crystal  symmetry  system  functional  result
Re2S3Te  P3m1  on the lattice of W2S3Te  vdW-DF-C09  near-Fermi-level density of states (DOS, window half-width ≈ 0.2 eV) 0.809 states/eV per atom; maximum atom-resolved spin moment 0.000 μ_B
Ti$_{5}$AlSiC$_{3}$  R3m, No. 160  -  DFT-PBEsol  volume per atom 12.5 Å³ per atom
glaserite-type K$_{3}$NaSe$_{2}$O$_{8}$  -  uniaxial strain ε = +3% along [1$\bar{1}$00]  HSE06@PBE  computed E$_{g}$^dir 5.928 eV
Hf2SnS3Se3  -  sheet  GLLB-SC  hole effective mass (harmonic mean over directions) 0.283 m_e